compound & system & theory & remark & E_vac − E_VBM averaged over both surfaces [eV] & EA (average of both surfaces) [eV] & computed Eg (counting any surface states) [eV] \\
\hline
vacuum-separated ZrO2 (110) slab containing 4 cation planes and constructed from the non-centrosymmetric orthorhombic structure (space group Pca2_1) & polar axis c, bare & HSE06 on r2SCAN+rVV10 geometries & not checked against measurements; the k-mesh can miss a band edge & 6.69 & 1.52 & 5.17 \\